We ran r²SCAN+U on SrNpHfO6 (space group P-31c) and found that its opposite-spin valence band edge below the VBM is 0.28 eV and its fully spin-polarised energy range at the bottom of the conduction band is 0.13 eV.